r2SCAN molecular dynamics gives a primary S recoil in WS2 (tungsten(IV) sulfide) (2H stacking, PKA with 3 bonded W, 150-atom cell, 0 K, lattice from r2SCAN+rVV10, launched along [0.8 -1 0.2 -0.14] (60° from a bonded neighbour), path 1.4 Å from the S atom 2.8 Å in front, one trajectory with 14.3 eV recoil energy) a recoil atom kinetic energy after 40.05 fs of 4.93 eV, a recoil atom kinetic energy after 58.88 fs of 2.02 eV, a recoil atom kinetic energy after 90.58 fs of 0.55 eV, a recoil atom kinetic energy after 130.73 fs of 0.90 eV, a recoil atom kinetic energy after 197.23 fs of 0.27 eV and a recoil atom kinetic energy after 296.9 fs of 0.16 eV. r2SCAN molecular dynamics gives a primary Al recoil in AlN (aluminium nitride) [P63mc] (wurtzite phase, 106 eV PKA bonded to 4 N, 192 atoms, T = 0 K, launched ~3° off [000-1] and 69° off the vector to a bonded neighbor, aimed to miss the N atom 3.1 Å ahead by 0.2 Å, one MD run) a recoil atom kinetic energy after 35.78 fs of 2.15 eV, a recoil atom kinetic energy after 53.38 fs of 1.87 eV, a recoil atom kinetic energy after 80.78 fs of 2.65 eV, a recoil atom kinetic energy after 120.06 fs of 1.54 eV, a recoil atom kinetic energy after 179.75 fs of 0.18 eV and a recoil atom kinetic energy after 269.83 fs of 0.29 eV.